tetragonal CuSbAs2 (P-4m2, tetragonal) | r²SCAN+rVV10 | net magnetization: 0.0 μB per atom
monoclinic AgInZrF8 (Cc, monoclinic) | HSE | net magnetization: 0.0 μB per atom
triclinic Cu4Al4TeS7 (P1, triclinic) | SCAN | net magnetization: 0.0 μB per atom
orthorhombic Au2GaGe3As (Pmma, orthorhombic) | r²SCAN | net magnetization: 0.0 μB per atom
monoclinic Sc4Ta4SiC6 (P2/m, monoclinic) | r²SCAN | net magnetization: 0.0 μB per atom
triclinic B3ON2F (P1, triclinic) | r²SCAN+rVV10 | net magnetization: 0.0 μB per atom
trigonal Ac6GeTe5 (P-3m1, trigonal) | rev-vdW-DF2 | net magnetization: 0.0 μB per atom
hexagonal SiC (P-6m2, hexagonal) | HSE | net magnetization: 0.0 μB per atom
hexagonal KAu2 (P6/mmm, hexagonal) | r²SCAN+rVV10 | net magnetization: 0.0 μB per atom
orthorhombic CoTi2Ta3O12 (Cmm2, orthorhombic) | r²SCAN | net magnetization: 0.0 μB per atom
orthorhombic SrAl2S4 (Fddd, orthorhombic) | r²SCAN | net magnetization: 0.0 μB per atom
orthorhombic La2Ta12O33 (Cmmm, orthorhombic) | r²SCAN | net magnetization: 0.0 μB per atom
hexagonal TiTa2N3 (P-62m, hexagonal) | GGA-PBEsol | net magnetization: 0.0 μB per atom
trigonal NaAgGeF6 (P321, trigonal) | HSE | net magnetization: 0.0 μB per atom
trigonal Zr9C8 (P-31m, trigonal) | r²SCAN | net magnetization: 0.0 μB per atom
hexagonal PaCuSi (P63/mmc, hexagonal) | r²SCAN | net magnetization: 0.0 μB per atom
monoclinic Bi3AsS6 (P21/m, monoclinic) | HSE06+D3 | net magnetization: 0.0 μB per atom
LuAlO3 perovskite | HSE | net magnetization: 0.0 μB per atom
Cu5ZnGe5O14(CO4) (P1) | r²SCAN+U | net magnetization: 0.0 μB per atom
fcc Ga | r²SCAN | net magnetization: 0.0 μB per atom
cubic Ba3BiI3 (I4132, cubic) | r²SCAN+rVV10 | net magnetization: 0.0 μB per atom
orthorhombic La2UO6 (Immm, orthorhombic) | r²SCAN | net magnetization: 0.0 μB per atom
tetragonal NiSi5P4 (I-4, tetragonal) | r²SCAN+rVV10 | net magnetization: 0.0 μB per atom
hexagonal Ta2MoC3 (P63/mmc, hexagonal) | r²SCAN | net magnetization: 0.0 μB per atom